Computed values

Calculations on cobalt diffusing interstitially in tetragonal rutile SnO2 (path: the lowest for long-range travel along one line, charge +3) with PBEsol (remark: a change of spin could lower the barrier; the supercell may bias an open shell's anisotropy; not checked against measurements) yield a strain derivative of the migration barrier for biaxial strain in the (001) plane (tensile positive) of -64 meV/% and a slope of the hopping barrier versus tensile strain for uniaxial loading along [100] of -12 meV/%.
Calculations on silver diffusing interstitially in Si2N2O [Cmc2_1] (path: the lowest for long-range travel along one line, charge 0) with HSE06 (remark: the supercell may bias an open shell's anisotropy; not checked against measurements) yield a strain derivative of the migration barrier for biaxial strain in the (001) plane (tensile positive) of -55 meV/% and a slope of the hopping barrier versus tensile strain for uniaxial loading along [100] of -2 meV/%.
Calculations on chromium diffusing interstitially in wurtzite BeO (path: the lowest for long-range travel, charge 0) with r²SCAN (remark: the supercell may bias an open shell's anisotropy; not checked against measurements) yield a strain derivative of the migration barrier for biaxial strain in the (001) plane (tensile positive) of -247 meV/%, a lower limit over orientations of the slope of hopping barrier versus tensile strain, uniaxial loading along [100] of -160 meV/% and a maximum strain derivative of the migration barrier over orientations, uniaxial stress along [100] (tensile strain positive) of 41 meV/%.